DFT results

Zr2WCr2Mo [#12] by DFT-LDA => mean density of states in a window of roughly ±0.4 eV centred on E_F 0.742 states/eV per atom
Hf3Zr4TiN8 [#156], N-site C (site 2 of 8), 12.5% C by r²SCAN => mean density of states in a window of roughly ±0.4 eV centred on E_F 0.247 states/eV per atom
Y3MnAl3Si2 [#189], Y-site Sc, 1 in 9 by GGA-PBEsol (remark: not the ground state) => mean density of states in a window of roughly ±0.4 eV centred on E_F 0.513 states/eV per atom, spin polarization near E_F -43.55 %, total magnetization of the cell 5.323 μ_B, largest local spin magnetic moment μ_spin 2.083 μ_B
Sr2Rh3Sn [R-3m], Pb substituting for Sn, 1 in 4 by GGA-PBEsol => mean density of states in a window of roughly ±0.4 eV centred on E_F 0.677 states/eV per atom
Ge4Bi3InTe10 [#6], neutral missing Ge atom (site 2 of 4), 36-atom cell by r²SCAN => mean density of states in a window of roughly ±0.4 eV centred on E_F 0.267 states/eV per atom
MoCr4Ir [#216], neutral Ir antisite on the Cr site, 24-atom cell by r²SCAN => mean density of states in a window of roughly ±0.4 eV centred on E_F 0.853 states/eV per atom
MnPt2Ni5 [#47], neutral missing Mn atom, 32-atom cell by r²SCAN => mean density of states in a window of roughly ±0.4 eV centred on E_F 0.908 states/eV per atom, spin polarization near E_F -59.70 %, total magnetization of the cell 30.7 μ_B, largest local spin magnetic moment μ_spin 3.835 μ_B
Cu2NiAsS4 [#121], Cu-site Co, 1 in 8 by SG4 => mean density of states in a window of roughly ±0.4 eV centred on E_F 0.576 states/eV per atom
TiAu9 [C2/m], neutral Au vacancy (site 2 of 5), 30-atom cell by HSE => mean density of states in a window of roughly ±0.4 eV centred on E_F 0.345 states/eV per atom
WRh3 [P63/mmc], Pd substituting for W, 1 in 6 by HSE => mean density of states in a window of roughly ±0.4 eV centred on E_F 0.683 states/eV per atom
ZrWN [#129] by optPBE-vdW => mean density of states in a window of roughly ±0.4 eV centred on E_F 0.902 states/eV per atom
SrCa3Cu4 [#156], Ca-site Mg (site 3 of 3), 1 in 12 by r2SCAN+D3(BJ)-ATM => mean density of states in a window of roughly ±0.4 eV centred on E_F 0.575 states/eV per atom
In5P3As2 [#12] by HISS => mean density of states in a window of roughly ±0.4 eV centred on E_F 0.359 states/eV per atom
Nb3VB4 [#7] by GGA-PBEsol => mean density of states in a window of roughly ±0.4 eV centred on E_F 0.303 states/eV per atom, mixing energy relative to VB and NbB in the I41/amd structure 44.86 meV atom⁻¹
C15 ScIr2 [Fd-3m], Hf substituting for Sc, 1 in 8 by DFT-LDA (remark: doubtful: the average over energy may be far from the value at the Fermi level itself, and can even change the other way) => mean density of states in a window of roughly ±0.4 eV centred on E_F 0.801 states/eV per atom
δ-Al3Ni2 [P-3m1], Sc substituting for Al (6-fold site), 1 in 18 by WC => mean density of states in a window of roughly ±0.4 eV centred on E_F 0.306 states/eV per atom
PdNi2Si3 [#99] by r²SCAN => mean density of states in a window of roughly ±0.4 eV centred on E_F 0.284 states/eV per atom
Ba2TiNbO6 [#225], neutral Ti self-interstitial, 40-atom cell by GGA-PBEsol => mean density of states in a window of roughly ±0.4 eV centred on E_F 0.249 states/eV per atom
SrCuGa6 [#123], neutral missing Ga atom (next to 2 Cu and 3 Ga), 32-atom cell by optB88-vdW => mean density of states in a window of roughly ±0.4 eV centred on E_F 0.291 states/eV per atom
Hf3S4Te2 [#164], neutral missing S atom (site 2 of 2), 36-atom cell by DFT-LDA => mean density of states in a window of roughly ±0.4 eV centred on E_F 0.353 states/eV per atom
AuInSn [F-43m] by r2SCAN+D3(BJ) (remark: doubtful) => mean density of states in a window of roughly ±0.4 eV centred on E_F 0.287 states/eV per atom
ScNbSi [#139] by r²SCAN => mean density of states in a window of roughly ±0.4 eV centred on E_F 0.840 states/eV per atom
La3Co2Ni4 [#12], La-site Ba (site 2 of 2), 1 in 9 by HSE03 => mean density of states in a window of roughly ±0.4 eV centred on E_F 0.497 states/eV per atom
NiCuSn2 [Pmma] by GGA-PBEsol => mean density of states in a window of roughly ±0.4 eV centred on E_F 0.501 states/eV per atom